Computed values

formula  method  result
PrMg (110) (Pm-3m) grown on GeSe (001) (Pnma)  r2SCAN+rVV10  shortest interatomic distance across the interface 2.63 angstrom; interfacial dipole -0.83 eV
TaAs2 (10-1) (C2/m) grown on AlP (110) (F-43m)  r2SCAN+rVV10  shortest interatomic distance across the interface 2.32 angstrom; interfacial dipole 0.23 eV
MgPd (100) (Pm-3m) grown on HfZrO4 (001) (P21) [ferroelectric hafnia (100)]  r2SCAN+rVV10  shortest interatomic distance across the interface 2.01 angstrom; interfacial dipole -0.81 eV
Pd5B2 (100) (C2/c) grown on Ga2AsP (100) (P-4m2) [zincblende (110)]  r2SCAN+rVV10  shortest interatomic distance across the interface 2.32 angstrom; interfacial dipole -0.35 eV
Pm-3m ZrRu(110) on Cc Cu2GeSe3(010)  r2SCAN+rVV10  shortest interatomic distance across the interface 2.34 angstrom; interfacial dipole -0.36 eV
SrNb4O6 (001) (P4/mmm) grown on RbCaF3 (100) (Pm-3m)  r2SCAN+rVV10  shortest interatomic distance across the interface 2.30 angstrom; interfacial dipole 2.16 eV
Fm-3m CdO(100) on Pn-3m SiC2N4(100)  r2SCAN+rVV10  shortest interatomic distance across the interface 1.64 angstrom; interfacial dipole -3.54 eV
LaCd (100) (Pm-3m) grown on K2PtCl4 (111) (P4/mmm)  r2SCAN+rVV10  shortest interatomic distance across the interface 2.55 angstrom
R-3m Bi3Se4(0001) on Ibam SiSe2(100)  r2SCAN+rVV10  shortest interatomic distance across the interface 3.60 angstrom; interfacial dipole 0.10 eV
R-3m PdCoO2(0001) on R-3c CaCO3(10-14)  r2SCAN+rVV10  shortest interatomic distance across the interface 2.11 angstrom; interfacial dipole 1.62 eV
Cu2SnTe3 (010) (Imm2) grown on MgGeAs2 (100) (I-42d)  r2SCAN+rVV10  shortest interatomic distance across the interface 2.33 angstrom; interfacial dipole -0.17 eV
HfH2 (101) (I4/mmm) grown on InAs (110) (F-43m)  r2SCAN+rVV10  shortest interatomic distance across the interface 2.49 angstrom; interfacial dipole -0.68 eV
YAg (110) (Pm-3m) grown on SiO2 (110) (I-42d)  r2SCAN+rVV10  shortest interatomic distance across the interface 2.12 angstrom
Fm-3m LaS(100) on F-43m SiC(110)  r2SCAN+rVV10  shortest interatomic distance across the interface 2.47 angstrom; interfacial dipole -3.16 eV
Ti2AlN (0001) (P63/mmc) grown on SnO (001) (P4/nmm)  r2SCAN+rVV10  shortest interatomic distance across the interface 2.72 angstrom; interfacial dipole 0.88 eV
I4/mmm In(101) on P-3m1 CaZn2P2(0001)  r2SCAN+rVV10  shortest interatomic distance across the interface 2.78 angstrom; interfacial dipole -0.46 eV